Calculated properties

[PBEsol+DMFT] N4TaTi2Zr (space group Pmm2): largest lasting moment of a d shell in the paramagnet = 0.140 μB, largest instantaneous moment of a d shell = 1.432 μB, mass enhancement of the quasiparticles = 1.137
[HSE06+D3(BJ)] AsF2O2Sb (space group P1): volume = 16.9 Å³/atom
[r²SCAN+D3(BJ)] As3Ga4N (space group Pmm2): density of states within about 0.2 eV of the Fermi level = 0.019 states/eV per atom
[GGA-PBEsol] Ge4SeTe3 (space group Cmmm): lowest optical phonon at the zone centre (negative if imaginary) = -89.18 cm⁻¹
[optB88-vdW] S5SeSn3 (space group R3): mean electron effective mass = 0.36 m_e
[vdW-DF-C09] rhombohedral FeLaO3: net magnetic moment = 0.72 μB/atom; vs expt.: FeLaO3 (orthorhombic perovskite, Pnma): saturation moment per atom = 0.0088 μB (single crystal, in a saturating field, weak ferromagnetic moment of canted antiferromagnet)
[HSE] CuRh2V (space group Fm-3m), on the lattice of Rh2CuPb (remark: without LO-TO splitting): highest zone-center phonon frequency = 163 cm-1
[GGA-PBEsol] C15 NaPt2 (space group Fd-3m): Drude plasma energy (mean over directions) = 5.390 eV, resistivity times mean free path, ρλ (mean over directions) = 13.02 10⁻¹⁶ Ω m²
[GGA-PBEsol] CdPb4S5 (space group Immm): volume = 24.5 Å³/atom
[r²SCAN] Al2HfTiZn4 (space group P-6m2): volume = 16.0 Å³/atom
[HSE] Mg6NPSb2 (space group Fm-3m), on the lattice of Mg6NPBi2: theoretical band gap = 1.23 eV
[HSE] C2CsCu (space group P42/mmc): formation energy = 0.22 eV/atom